Computed values

With DFT-r2SCAN, we obtain for K2Li2Zn3S5 (#82) a shear modulus of 13 GPa and a Young's modulus of 34 GPa.